Calculated properties

| Formula | Space group | Theory | Remark | Result |
|---|---|---|---|---|
| Zr2AlO | P63/mmc | DFT-r2SCAN | - | bulk elastic modulus 149 GPa |
| HgGeBi2 | I-42d | OFR2 | - | electronic density of states near the Fermi level (within about 0.2 eV) 0.176 states/eV per atom |
| Mg5Ag6Cd | Immm | DFT-PBEsol | - | electronic density of states near the Fermi level (within about 0.4 eV) 0.271 states/eV per atom; GH 33.85 GPa; Young's modulus (Voigt–Reuss–Hill average) 88.56 GPa; Hill-averaged Poisson ratio 0.308; polycrystalline longitudinal sound velocity 4.211 km/s; polycrystalline shear wave velocity 2.218 km/s |
| AgHF2 | P63/mmc | HISS | doubtful | harmonic mean of the directional hole effective masses 5.183 m_0 |